First-principles data

Compound	Space group	Method	Remark	ΔE$_f$ [eV per atom]
monoclinic In$_6$AlP$_2$As$_5$	Cm, No. 8	TPSS	doubtful: it includes the strain energy of another functional's geometry	-0.24
Ni2AsBr	P-4m2, tetragonal	PBE	-	-0.01
AlPb2TaO6	Fm-3m	rSCAN	doubtful: it includes the strain energy of another functional's geometry	-2.48
hexagonal Sr$_3$SSe$_2$	P$\bar{6}$m2, No. 187	PET-OMat-S+D3(BJ) (machine-learned potential)	-	-2.12